DFT results

PBEsol predicts that trigonal ZrGe$_2$O$_6$ (#162) has a shear modulus (Hill average) of 117.8 GPa, a Young's modulus (Hill average) of 300.8 GPa, an elastic constant C11 of 397.5 GPa, an elastic constant C12 of 163.5 GPa and an elastic constant C13 of 152.3 GPa.
WC predicts that cubic PdCu$_4$Sn (#216) (remark: doubtful: it includes the strain energy of another functional's geometry) has a formation energy of -0.08 eV/atom.